R-3m Bi2Te2Se(0001) on Pmn21 Ag3AsS4(010) by r2SCAN+rVV10 → work of separation per unit area 0.28 J/m^2, shortest distance across the interface 3.17 Å, potential step due to the interface dipole -0.35 eV
interface between ErAu2 and AlGaN2(0001) by r2SCAN with HSE06 band edges (remark: this method failed its lab check; 4f levels left out) → E_c − E_F at the interface 1.83 eV, E_F − E_v at the interface 2.36 eV
amorphous AlSmO3 on 4H-SiC by r2SCAN with hybrid band edges (remark: a learned potential made the glass; 4f levels left out) → valence band offset (VBO, barrier for holes) 2.36 eV
VPt2 on InGaP2(110) by r2SCAN meta-GGA → specific interfacial energy 0.67 J/m^2
interface between TiSi and Si(111), with Ca segregated at the interface by r2SCAN meta-GGA → specific interfacial energy 1.02 J/m^2
P63/mcm Ti5Si3(0001) contact on F-43m GaP(111)B by r2SCAN+rVV10 with HSE06 band edges (remark: this method failed a lab check: a barrier's change between two metals on one substrate) → E_c − E_F at the interface 1.26 eV, E_F − E_v at the interface 0.95 eV
antimony substituting for nitrogen at the Pd(001)/GaN(0001) interface, impurity sheet density 1.42×10¹⁴ cm⁻² by r2SCAN meta-GGA (remark: the cell has a built-in field; a lone dopant may differ; an idealized interface; this method failed its lab check on Si and Ge) → electron barrier height 1.04 eV, valence-band Schottky barrier 1.31 eV
Fm-3m ZrC(100) on R3m GeTe(11-20) by r2SCAN+rVV10 (remark: this method failed a lab check: work of separation) → work of separation per unit area 1.23 J/m^2
a-La0.6Zn0.4O1.3 deposited on GaN by r2SCAN with hybrid band edges (remark: a learned potential made the glass) → valence band offset (VBO, barrier for holes) 0.605 eV
P63mc InN(10-10) covered by Pmc21 AlInN2(100) [wurtzite (11-20)] by r2SCAN+rVV10 → work of separation per unit area 1.78 J/m^2, shortest distance across the interface 1.91 Å, potential step due to the interface dipole 0.06 eV
P63mc AlN(10-10) covered by Fddd TiSi2(111) by r2SCAN+rVV10 → shortest distance across the interface 1.80 Å, potential step due to the interface dipole 1.06 eV
F-43m GaAs(111)B covered by P-3m1 NiTe2(0001) by r2SCAN+rVV10 → shortest distance across the interface 2.38 Å, potential step due to the interface dipole 0.03 eV
rutile-structured SnO2(110)/Os(0001) interface by r2SCAN+rVV10 with HSE06 band edges → E_c − E_F at the interface -0.04 eV
scheelite-structured PbWO4(001)/Co(0001) interface by r2SCAN+rVV10 with HSE06 band edges → E_c − E_F at the interface 1.45 eV
F-43m AlSb(110) covered by F-43m CdSe(110) by r2SCAN+rVV10 → valence band step from AlSb to CdSe -1.09 eV
TiSi(111)/Si(001) interface with Sb substituted for Si, impurity sheet density 1.12×10¹⁴ cm⁻² by HSE06 hybrid DFT (remark: an idealized interface; the same calculation in r2SCAN failed its lab check) → E(Si site, interior of Si) − E(main interface site) 0.90 eV, energy change on moving the impurity from the main interface site to a substitutional site in the third atomic layer of Si 0.28 eV, energy on the substitutional site in the first atomic layer of Si relative to the main interface site 0.00 eV, energy difference ΔE (Si site in the bulk-like region of TiSi minus main interfacial site) 1.59 eV